Task: estimate the DFT (PBEsol) result for cubic TaRh2In (space group Fm-3m, cubic).
Answer: density of states within about 0.2 eV of the Fermi level 1.065 states/eV per atom and mean Fermi velocity 2.361 10⁵ m/s

Q: What does DFT (r2SCAN) give for rhombohedral In2Te (space group R-3m, rhombohedral) (8 GPa)?
A: The density of states within about 0.2 eV of the Fermi level is 0.303 states/eV per atom.

Task: estimate the DFT (PBEsol) result for cubic TaVMoIr (space group F-43m, cubic).
Answer: density of states within about 0.2 eV of the Fermi level 0.929 states/eV per atom, mean Fermi velocity 3.027 10⁵ m/s, shear modulus (Hill average) 112.3 GPa, Young's modulus (Hill average) 296.1 GPa, elastic constant C11 431.9 GPa and elastic constant C12 190.9 GPa

Q: What does r2SCAN+SOC give for cubic TiPd7 (space group Fm-3m, cubic) (+1.5% isotropic strain within the (001) plane)?
A: The density of states within about 0.2 eV of the Fermi level is 0.976 states/eV per atom, the energy relative to the unstrained cell is 3.046 meV/atom and the mean in-plane stress, positive in tension is 2.288 GPa.

Task: estimate the DFT (PBEsol) result for hexagonal HfAg5 (space group P-62m, hexagonal).
Answer: density of states within about 0.2 eV of the Fermi level 0.601 states/eV per atom, shear modulus (Hill average) 43.36 GPa, Young's modulus (Hill average) 116.9 GPa, elastic constant C11 210.4 GPa, elastic constant C12 110.2 GPa and elastic constant C13 76.35 GPa

Task: estimate the TPSS result for tetragonal PtZn3 (space group P4/mmm, tetragonal).
Answer: density of states within about 0.2 eV of the Fermi level 0.277 states/eV per atom and mean Fermi velocity 8.784 10⁵ m/s

Q: What does DFT (PBEsol) give for monoclinic YCuAl (space group C2/m, monoclinic) (in the unit cell of YCuZn)?
A: The density of states within about 0.2 eV of the Fermi level is 0.640 states/eV per atom, the Drude plasma energy (mean over directions) is 4.110 eV and the resistivity times mean free path, ρλ (mean over directions) is 12.68 10⁻¹⁶ Ω m².

Task: estimate the DFT (LDA) result for Sc2InSe (space group R3m).
Answer: density of states within about 0.2 eV of the Fermi level 0.641 states/eV per atom and mean Fermi velocity 3.380 10⁵ m/s